{"compound": "Na2LiWO3Cl3", "space_group": "R3", "method": "revTPSS", "remark": "doubtful: it includes the strain energy of another functional's geometry", "heat of formation [eV/atom]": -1.77}
{"compound": "FePt2Ni6", "space_group": "C2/m", "method": "EAM (force field)", "lowest ω_opt(Γ) (< 0 if imaginary) [cm-1]": 80.85}
{"compound": "La2S2HF", "space_group": "P-6m2", "system": "on the lattice of La2Se2HF", "method": "HSE06 hybrid DFT", "calculated minimum direct band gap [eV]": 3.410, "direction-averaged hole mass mh (harmonic mean) [m₀]": 0.970, "isotropic shear modulus μ (Hill approximation) [GPa]": 37.18, "polycrystalline Young's modulus (Hill) [GPa]": 93.11, "elastic stiffness coefficient c11 [GPa]": 133.9, "elastic stiffness coefficient c12 [GPa]": 64.82}
{"compound": "C4F12O5Sb2", "space_group": "C2/c", "system": "at 4 GPa", "method": "HSE06+D3(BJ)", "calculated energy gap [eV]": 6.17}
{"compound": "USn", "space_group": "R-3m", "method": "SOGGA", "lowest ω_opt(Γ) (< 0 if imaginary) [cm-1]": 64.68}
{"compound": "Au₅GaP", "space_group": "P4/mmm", "method": "r2SCAN meta-GGA", "crystallographic density Dx [g/cm^3]": 14.45, "mean nearest-neighbour distance [Å]": 2.690, "unit-cell edge length a [Å]": 4.249, "cell parameter along the c axis [Å]": 6.910, "avg. 1NN shell distance (Au site) [Å]": 2.795}
{"compound": "Mg₅Zr₄", "space_group": "I4/mmm", "system": "under biaxial strain of -1% in the (110) plane", "method": "HSE06 hybrid DFT", "calculated energy gap [eV]": 0.00}
{"compound": "AgTlMnTe₂", "space_group": "F222", "system": "P = 1 GPa", "method": "GW (G0W0@r²SCAN)", "calculated energy gap [eV]": 1.37}
{"compound": "IrNiSi", "space_group": "P4/nmm", "method": "r²SCAN-L", "DOS within ~0.2 eV of EF [states/eV per atom]": 0.815}
{"compound": "Co₃AgCu₂", "space_group": "P3m1", "method": "EAM (force field)", "remark": "without LO-TO splitting", "highest optical phonon frequency at Γ [cm-1]": 285}
{"compound": "SrLaZn₂Si₂", "space_group": "Pmma", "method": "N12", "remark": "doubtful: it includes the strain energy of another functional's geometry", "energy relative to the P3̄m1 ordering [meV per atom]": 22.14}
{"compound": "LuHgSn₂", "space_group": "P4/nmm", "system": "in the LuGaSn₂ lattice", "method": "HISS+SOC", "remark": "doubtful", "DOS within ~0.2 eV of EF [states/eV per atom]": 0.350}